Computed values

crystal & symmetry & system & theory & remark & result \\
\hline
bare Ru(0001) & - & bis(2,4-dimethylpentadienyl)ruthenium adsorbed on a full inhibitor layer of acetylacetone (enol) (bound by Hacac → C5H7O2* + ½ H2; 2.5 per nm²), 1.57 nm² cell & rev-vdW-DF2//r2SCAN+rVV10 & not checked against measurements & molecular adsorption energy (negative if bound) -0.72 eV \\
InGaZnO4 with an amorphous structure & - & Ga atom (bonded to 4 O; 3.52 Å from the defect) at an O vacancy holding two H (charge +2; as one H on metal and a hydroxyl; the missing O was bonded to 3 In and 1 Zn; nearest metals In at 1.8 Å, Zn at 2.0 Å, In at 2.4 Å, In at 2.6 Å and Ga at 3.5 Å) & r²SCAN & not checked against measurements; a learned potential made the glass; includes a lasting rearrangement of the glass; without the cell's charged background, about 0.2 eV higher per unit of positive charge; with the core hole its sign may differ & Ga 1s XPS binding energy shift (initial-state approximation) referenced to the mean of all Ga sites in the defect-free film 0.04 eV; Ga 1s binding energy shift in the initial-state approximation, relative to the same atom without the defect 0.10 eV \\
α-cristobalite SiO2(101) with 4.9 single silanols per nm² & - & reaction O-Ru(C5H5)* + H2O → O-Ru(OH)* + CpH (co-reactant's ligand exchange; following O-H* + RuCp2 → O-Ru(C5H5)* + CpH; the grafted Ru is bonded to one O and one OH of the surface), 1.63 nm² cell & transition-state theory on ωB97M-V//r2SCAN+rVV10 & r2SCAN+rVV10 missed its lab check on barriers; a lower path may exist; a spin crossing wasn't calculated; the products lie above the transition state & log10 k_ads→TS (k in s⁻¹) at 400 °C -0.7 \\
clean (0001) surface of cobalt & - & surface Co atom (bonded to 9 Co, and to O of the adsorbate; 0.1 Å above the adsorbate-free surface's top heavy atom; one of 5 alike) beside the adsorbed product of the step MoO2Cl2 → MoOCl2* + O*, θ = 1.19 nm⁻² & r2SCAN+rVV10 & the product may have lower forms & minimum Co–Co bond length 2.41 angstrom; maximum Co–Co bond length 2.56 angstrom; Co–O(ads) bond length 1.85 angstrom \\
free pair of neutral iodine and hafnium atoms & - & lowest-energy electronic solution found, classical scattering integral over the repulsive part of the pair potential, energy as ECM & scalar-relativistic MP2 & not checked against measurements; less sure, as one determinant describes the pair poorly & momentum transfer cross-section σmt at a collision energy of 100 eV 5.82 Å²; momentum transfer cross-section σmt at a collision energy of 300 eV 3.69 Å²; momentum transfer cross-section σmt at a collision energy of 1000 eV 2.08 Å² \\
amorphous phase of In-Ga-Zn-O with 2:1:1 cation stoichiometry & - & O atom (bonded to 1 In, 1 Ga and 1 Zn; 2.88 Å from the defect) at an O vacancy (charge 0; the missing O was bonded to 2 In and 1 Ga; nearest metals Ga at 1.6 Å, In at 1.7 Å, In at 2.2 Å, Zn at 3.8 Å and In at 3.9 Å) & r²SCAN & not checked against measurements; a learned potential made the glass; with the core hole its sign may differ & O 1s XPS binding energy shift (initial-state approximation) referenced to the mean of all O sites in the defect-free film -0.01 eV; O 1s binding energy shift in the initial-state approximation, relative to the same atom without the defect 0.09 eV \\
beta-Ga2O3 & C2/m & interstitial Li, with chemical potentials relative to the elements of 0 eV for Li & r2SCAN with HSE06 band edges + a hydrogenic model with r2SCAN's band mass & a lower state may be missing; not checked against measurements & E_f(q = 0, EF = E_VBM) 0.29 eV \\
copper(I) oxide (Cu2O) & No. 224 & Na substituting for Cu complexed with an interstitial H atom, charge 0, C1 but nearly Cs symmetry, local vibrational mode: the highest of 3 & r²SCAN & - & harmonic vibrational wavenumber 1170 cm-1; harmonic frequency with the defect's H replaced by D 840 cm-1 \\
H-terminated Si(110) (apart from the reaction site) & - & band of the bend of SiH bonded to Ge and two Si (2 modes per cell) at the reacting site after the step Si2H6(g) → Si2H5* + H* (at two bonded surface atoms (bare Ge and bare Ge)), 1.3 nm² per periodic cell & r2SCAN+rVV10 & not checked against measurements; this method's intensities are noisy on Si and Ge, and weak ones by twofold or more; the product may have lower forms & absolute IR intensity A per cell (E-field perpendicular to the surface) 1.2 km/mol \\
the gas-phase protolysis Cu(iPr-amd) + HCl → CuCl + HiPr-amd & - & HiPr-amd: N,N'-diisopropylacetamidine, iPr-amd: N,N'-diisopropylacetamidinate & ωB97X-D3(BJ) & - & 298 K reaction entropy at 1 bar 15.7 J/(mol K); ΔZPVE from reactants to products 15.3 kJ mol⁻¹ \\
Me2AlCl on germanium(100)-(2×1) with one Cl atom on each dimer atom & - & coverage 0.78 per nm², reacted: split into AlCH3Cl2 (with Cl from the surface, on Cl) and CH3 (on Ge), 1 Al-C bond opened & r2SCAN+rVV10 & not checked against measurements; counts from the monomer, though the vapour can be largely dimers; other products may be lower & energy of reactive adsorption from the gas phase, negative for exothermic adsorption -1.65 eV \\
reaction H2* → 2 H* on Al/Sc-terminated Al3Sc(111) precovered with 10.3 H per nm² & - & slab cell with a surface area of 1.16 nm² & harmonic transition-state theory on optB88-vdW//rev-vdW-DF2 & the same calculation in rev-vdW-DF2 missed its lab check on clean surfaces' barriers & log10 of the forward rate constant in s⁻¹ at 200 °C 5.7; log10 of the forward rate constant in s⁻¹ at 300 °C 6.9; log10 of the forward rate constant in s⁻¹ at 400 °C 7.7; log10 of the backward rate constant in site⁻¹ s⁻¹ at 300 °C and unit coverages 5.5; decadic logarithm of the reactive sticking coefficient at 300 °C in the absence of blocking by the layer -6.7 \\